- Sc₃Ge [P4₂/n, no. 86]: r2SCAN+rVV10 Wulff shape elongation 1, flatness of the Wulff polyhedron 1.007, Wulff area ratio A_{hkl}/A_total for the dominant form 26 %, Wulff-averaged surface energy 1.46 J m-2, energy of formation for a particle 5 nanometres in size -0.337 eV/atom, ECS sphericity 0.96
- Ga₄Sb₃As [P-43m, no. 215]: r2SCAN+rVV10 Wulff shape elongation 1, flatness of the Wulff polyhedron 1, Wulff-averaged surface energy 0.712 J m-2, energy of formation for a particle 5 nanometres in size -0.088 eV/atom, ECS sphericity 0.94
- Sc₂Si [Pnma, no. 62]: DFT (r2SCAN) Wulff shape elongation 1.1, flatness of the Wulff polyhedron 1.016, Wulff area ratio A_{hkl}/A_total for the dominant form 32 %, Wulff-averaged surface energy 1.33 J m-2, energy of formation for a particle 5 nanometres in size -0.448 eV/atom, ECS sphericity 0.96
- Gd₆WO₁₂ [R-3, no. 148]: r2SCAN+rVV10 Wulff shape elongation 1, flatness of the Wulff polyhedron 1.1, Wulff area ratio A_{hkl}/A_total for the dominant form 63 %, Wulff-averaged surface energy 1.13 J m-2, energy of formation for a particle 5 nanometres in size -3.435 eV/atom, ECS sphericity 0.866
- Ba3CoO5 [I4/mcm]: DFT (r2SCAN) Wulff shape elongation 1.34, flatness of the Wulff polyhedron 1, Wulff area ratio A_{hkl}/A_total for the dominant form 43 %, Wulff-averaged surface energy 0.76 J m-2, energy of formation for a particle 5 nanometres in size -2.305 eV/atom, ECS sphericity 0.93
- Zr₂Ni₄Zn₃ [C2/m, no. 12]: DFT (r2SCAN) Wulff shape elongation 1.01, flatness of the Wulff polyhedron 1.06, Wulff area ratio A_{hkl}/A_total for the dominant form 18 %, Wulff-averaged surface energy 1.83 J m-2, energy of formation for a particle 5 nanometres in size -0.187 eV/atom, ECS sphericity 0.96
- CuAu-ordered InGaSb₂: r2SCAN+rVV10 Wulff shape elongation 1.02, flatness of the Wulff polyhedron 1, Wulff-averaged surface energy 0.61 J m-2, energy of formation for a particle 5 nanometres in size -0.034 eV/atom, ECS sphericity 0.94
- thortveitite-type Mn₂V₂O₇: r2SCAN+U Wulff shape elongation 1.124, flatness of the Wulff polyhedron 1.17, Wulff area ratio A_{hkl}/A_total for the dominant form 38 %, Wulff-averaged surface energy 0.64 J m-2, energy of formation for a particle 5 nanometres in size -2.263 eV/atom, ECS sphericity 0.91
- RbY₃Pt₈ [R3m, no. 160]: DFT (r2SCAN) Wulff shape elongation 1, flatness of the Wulff polyhedron 1.288, Wulff area ratio A_{hkl}/A_total for the dominant form 27 %, Wulff-averaged surface energy 1.07 J m-2, energy of formation for a particle 5 nanometres in size -0.740 eV/atom, ECS sphericity 0.94
- MgMoN₂ [P6₃/mmc, no. 194]: DFT (r2SCAN) Wulff shape elongation 1, flatness of the Wulff polyhedron 1.01, Wulff area ratio A_{hkl}/A_total for the dominant form 37 %, Wulff-averaged surface energy 2.70 J m-2, energy of formation for a particle 5 nanometres in size -0.861 eV/atom, ECS sphericity 0.954
- Sr8Fe8O23 [I4/mmm]: DFT (r2SCAN) Wulff shape elongation 1, flatness of the Wulff polyhedron 1.05, Wulff area ratio A_{hkl}/A_total for the dominant form 32 %, Wulff-averaged surface energy 1.17 J m-2, energy of formation for a particle 5 nanometres in size -2.204 eV/atom
- Fe3Pd8 [C2/m]: DFT (r2SCAN) Wulff shape elongation 1, flatness of the Wulff polyhedron 1.02, Wulff-averaged surface energy 1.678 J m-2, energy of formation for a particle 5 nanometres in size 0.041 eV/atom, ECS sphericity 0.93